DFT results

orthorhombic silicon disulfide in Ibam; rVV10; lowest zone-center optical phonon frequency (negative if imaginary): 82.02 cm⁻¹
As6Ga7Sb in I-4m2; GFN1-xTB (tight binding); bulk modulus B: 56 GPa